Calculated properties

compound & system & method & remark & result \\
\hline
(001)-oriented fluorinated monoclinic HfO2 with 7.6 bridging F per nm², then modified by 0.9 exchanges per nm² of O for 2 F & recoil ejection of HfF from the surface, outward normal recoil of the entire HfF group, E = 16.03 eV (3 Hf-O + 3 Hf-F bonds to the substrate, Hf depth 1.70 Å from the topmost atom), 1.06 nm² lateral cell, 0 K, 1 trajectory, ejected fragment = kicked atoms + ligands carried along − any that split off & r²SCAN molecular dynamics & may be off, as the trajectory didn't conserve energy well & perpendicular kinetic energy of the ejecting fragment, t = 14.47 fs 14.50 eV; perpendicular kinetic energy of the ejecting fragment, t = 26.7 fs 12.53 eV; perpendicular kinetic energy of the ejecting fragment, t = 41.57 fs 9.97 eV; perpendicular kinetic energy of the ejecting fragment, t = 59 fs 7.00 eV; perpendicular kinetic energy of the ejecting fragment, t = 82.78 fs 4.40 eV; perpendicular kinetic energy of the ejecting fragment, t = 107.59 fs 2.76 eV \\
bare p(2×2) buckled-dimer (100) surface of silicon modified by adding 8.5 bromine atoms per square nanometer & recoil ejection of Br from the surface, kick along the outward normal to the Br atom, which has 1 Br-Si bond to the surface and is outermost, 1.18 nm² cell at 0 K, one trajectory after a recoil of 3.668 eV, the departing fragment being the kicked atoms with any ligands that hung on them, less any that have broken away & r²SCAN molecular dynamics & - & perpendicular kinetic energy of the ejecting fragment, t = 356.63 fs 0.10 eV; perpendicular kinetic energy of the ejecting fragment, t = 436.13 fs 0.09 eV \\
α-quartz SiO2(10-10) with 7.6 vicinal silanols per nm² & recoil ejection of Si(OH) from the surface, centre-of-mass kick of 26.13 eV on Si(OH) along the outward normal, anchored by 3 Si-O bonds, Si 1.35 Å under the highest atom, 1.31 nm² cell, 0 K, one trajectory, fragment defined as the kicked atoms plus attached ligands, excluding any that came off & r²SCAN molecular dynamics & - & perpendicular kinetic energy of the ejecting fragment, t = 60.38 fs 0.78 eV; perpendicular kinetic energy of the ejecting fragment, t = 92.8 fs 0.34 eV; perpendicular kinetic energy of the ejecting fragment, t = 125.58 fs 0.63 eV; perpendicular kinetic energy of the ejecting fragment, t = 152.47 fs 0.38 eV \\